DFT results

Task: estimate the DFT (r2SCAN) result for the As–As complex (As_{Te}–As_{Te}) in sphalerite-type cadmium telluride (in the q = +2 charge state) (remark: such values missed their lab check, which had only other elements).
Answer: initial-state Te 3d BE shift vs. pristine bulk (one atom, 4.2 Å from defect center) 0.15 eV, initial-state Te 3d BE shift vs. pristine bulk (one atom, 4.4 Å from defect center) 0.52 eV, initial-state Cd 3d BE shift vs. pristine bulk (one atom, 4.8 Å from defect center) 0.32 eV, initial-state Te 3d BE shift vs. pristine bulk (one atom, 5.1 Å from defect center) 0.46 eV, initial-state Te 3d BE shift vs. pristine bulk (one atom, 5.3 Å from defect center) 0.52 eV and initial-state Cd 3d BE shift vs. pristine bulk (one atom, 5.7 Å from defect center) 0.79 eV